First-principles data

ZnRh2SnO6 (space group P21) was studied in r²SCAN+rVV10, where its net magnetic moment μ equals 0.00 μ_B/atom. Within DFT-r2SCAN, Cr2NiIn (space group C2/m) is found to have a calculated density of 7.66 g/cc, a formation energy with respect to competing phases of 50 meV atom⁻¹, a cohesive energy of 3.57 eV/atom and a density of states at the Fermi level of 0.37 per eV per atom. monoclinic W₉Hg₂O₂₇ (space group #8) was studied in DFT-HSE06, where its computed electronic band gap Eg with SOC included equals 0.71 eV, its calculated density equals 7.56 g/cc and its formation energy with respect to competing phases equals 32 meV atom⁻¹. Ti2NbCdC2 (space group P63/mmc) was studied in DFT-r2SCAN, where its average volume per atom equals 13.7 Å³/atom. Mn3Ni (space group P-4m2) was studied in DFT-r2SCAN, where its formation energy from the elements equals -0.12 eV/atom. Within PET-MAD, harmonic, on a structure that the potential relaxed and DFT didn't, orthorhombic MgCu₂Y₂S₅ (space group #63) is found to have a MLIP-predicted lowest ω_opt(Γ) (< 0 if imaginary) of 44 cm-1, a highest Γ-point phonon frequency without LO-TO splitting (machine-learning potential) of 346 cm-1, a lowest cell-doubling zone-boundary phonon frequency (MLIP, imaginary modes shown as negative) of 26 cm-1, a largest imaginary phonon frequency from a machine-learning potential (given as negative, 0 if none) of 0 cm-1, a phonon ω_max (MLIP) of 352 cm-1 and a MLIP-predicted mean phonon wavenumber of 195 cm-1. cubic Ti₃MgO₄ (space group #221) was studied in r²SCAN+U, where its shear modulus G equals 95 GPa and its E equals 239 GPa. triclinic ZrGdO₄ (space group #1) was studied in DFT-r2SCAN (remark: the magnetic order is undecided), where its max. atomic moment equals 6.88 μB, its saturation magnetization equals 0.19 T and its ferromagnetic stabilization energy relative to the lowest competing magnetic order equals -3 meV per magnetic atom. Within DFT-r2SCAN, FeInO3 (space group Pna21) is found to have a formation energy from the elements of -1.70 eV/atom. tetragonal GaIr₄Fe₃ (space group #131) was studied in DFT-r2SCAN, where its formation energy from the elements equals -0.27 eV/atom. orthorhombic VY₂Te₅ (space group #55) was studied in r²SCAN+rVV10, where its max. atomic moment equals 2.01 μB, its saturation magnetization equals 0.00 T, its magnitude of the spin polarisation of the Fermi-level density of states equals 0.00 % and its ferromagnetic stabilization energy relative to the lowest competing magnetic order equals -16 meV per magnetic atom. Within DFT-r2SCAN, orthorhombic NiRb₂Se₃ (space group #62) is found to have a computed minimum vertical gap between the valence and conduction bands of 0.69 eV.